With r²SCAN, we obtain for La4Ga2O9 (space group P21/c) a distance to the next valence band of 0.00 eV. Calculations on monoclinic CaAlNbO5 (space group C2/c, #15) with r²SCAN yield a distance to the next valence band of 0.11 eV. Calculations on tetragonal ordered Cs0.5Rb0.5SrBi (space group P4mm, #99) with r2SCAN+rVV10 yield a distance to the next valence band of 0.00 eV. With r2SCAN+rVV10, we obtain for monoclinic Fr2SiS3 (space group C2/m, #12) a distance to the next valence band of 0.00 eV. With r2SCAN+rVV10, we obtain for triclinic C9H5ClN2OS (space group P-1, #2) a distance to the next valence band of 0.09 eV. Calculations on triclinic Rb2SiTe2S (space group P-1, #2) with r2SCAN+rVV10 yield a distance to the next valence band of 0.03 eV. With r2SCAN+rVV10, we obtain for monoclinic C11H14ClNO2 (space group P21, #4) a distance to the next valence band of 0.00 eV. With r²SCAN, we obtain for 9R-barium metasilicate a distance to the next valence band of 0.36 eV.